DFT results

Crystal, System, Method, Remark, C_Q(²H) [MHz], Asymmetry ηQ of the quadrupole coupling tensor
non-crystalline InGaZnO4, "H atom (neighbours In at 1.69 Å (which has 4 O); nearest O at 2.56 and 2.70 Å; H at 2.24 Å) at an O vacancy holding two H (charge 0; as two H on metals; the missing O was bonded to 2 In and 1 Ga; nearest metals In at 2.0 Å, Ga at 2.0 Å, In at 2.9 Å, Ga at 3.6 Å and Ga at 3.9 Å)", HSE06 on r²SCAN geometries, "such values missed their lab check, which had only other elements; a learned potential made the glass; includes a lasting rearrangement of the glass", 0.065, 0.04